MgYAu4Al2 [R-3m], neutral Mg vacancy, 32-atom cell, from the pure elements / SCAN+rVV10 (remark: doubtful: it includes the strain energy of another functional's geometry) / formation energy: 1.36 eV
tetragonal RhPdCu6 [P4/mmm], neutral rhodium-on-palladium antisite (Rh_Pd), 32-atom supercell, referenced to the pure elements / r²SCAN+SOC (remark: doubtful: it includes the strain energy of another functional's geometry) / formation energy: 0.58 eV
Cs3OsO4 [I4/mmm], neutral O vacancy, 32-atom cell, from the pure elements / DFT-PBEsol / formation energy: 2.63 eV
rhombohedral CaIn2TiO6 [R3], neutral oxygen vacancy (V_O) (3-fold site), 40-atom supercell, referenced to the pure elements / MACE-MPA-0 (machine-learned potential) / formation energy: 4.47 eV
HgZn3SSe3 [P1], neutral Hg-on-Zn antisite (next to 2 S and 2 Se), 32-atom cell, from the pure elements / r²SCAN+SOC (remark: doubtful: it includes the strain energy of another functional's geometry) / formation energy: 1.27 eV
tetragonal CuInGa4Se8 [P-42m], neutral interstitial gallium (Ga_i), 28-atom supercell, referenced to the pure elements / hybrid DFT (HSE06) (remark: doubtful: it includes the strain energy of another functional's geometry) / formation energy: 2.44 eV
Na2SnF6 [P-31m], neutral F vacancy, 27-atom cell, from the pure elements / hybrid DFT (HSE06) (remark: doubtful: it includes the strain energy of another functional's geometry) / formation energy: 5.00 eV
LaTa2Ru3 [P4/mmm], neutral Ru interstitial, 24-atom cell, from the pure elements / rev-vdW-DF2 (remark: doubtful: it includes the strain energy of another functional's geometry) / formation energy: 4.33 eV